Q: What does LAK on r²SCAN geometries give for an O atom (bonded to 2 In, 1 Ga and 1 Zn; 3.95 Å from the defect) at an O vacancy holding one H (charge -1; as H on metal; the missing O was bonded to 4 In; nearest metals In at 1.9 Å, In at 2.0 Å, In at 2.5 Å, In at 2.7 Å and Ga at 3.6 Å) in amorphous InGaZnO4 of low density (5.53 g/cm³) (remark: such values missed their lab check; a learned potential made the glass; metals trap two of the electrons, and in HSE06 such forms are almost never as stable as charge +1; includes a lasting rearrangement of the glass; the sign means little, as η is near 1)?
A: The ¹⁷O QCC (C_Q) is -2.19 MHz.